Calculated properties

amorphous InGaZnO4 of low density (5.24 g/cm³), O atom (neighbours Ga at 1.86 Å (which has 4 O), Ga at 1.87 Å (3 O), Ga at 2.04 Å (4 O); 2.04 Å from the defect) at an O vacancy holding one H (charge 0; as H on metal; the missing O was bonded to 2 Ga and 1 Zn; nearest metals Ga at 1.7 Å, Zn at 2.0 Å, Ga at 2.3 Å, Zn at 3.0 Å and Zn at 3.4 Å) / LAK on r2SCAN geometries (remark: a learned potential made the glass; it may ionize in a larger cell; this form is never the stable one in HSE06) / N_s↑ − N_s↓ in the atom's PAW sphere: 0.006 electrons / α minus β p-electron population in the atom's PAW sphere: 0.069 electrons